{"compound": "SrMg2Sn2", "space_group": "P4/nmm", "system": "(100) surface, 4.7 Å film", "method": "DFT (PBEsol)", "remark": "doubtful", "near-Fermi-level density of states (DOS, window half-width ≈ 0.2 eV) [states/eV per atom]": 0.368}
{"compound": "orthorhombic HfTi2C", "space_group": "Cmmm", "system": "(100) surface plane, 6.9 Å thick film", "method": "BLYP", "near-Fermi-level density of states (DOS, window half-width ≈ 0.2 eV) [states/eV per atom]": 1.110}
{"compound": "LaYAg2", "space_group": "P4/mmm", "method": "DFT (PBEsol)", "near-Fermi-level density of states (DOS, window half-width ≈ 0.2 eV) [states/eV per atom]": 0.902, "mean magnitude of the group velocity on the Fermi surface [10⁵ m/s]": 3.894}
{"compound": "hexagonal La3Rh2NiSn3", "space_group": "P-62m", "system": "(10-10) surface plane, 19.4 Å thick film", "method": "HSE06 hybrid DFT", "near-Fermi-level density of states (DOS, window half-width ≈ 0.2 eV) [states/eV per atom]": 0.423}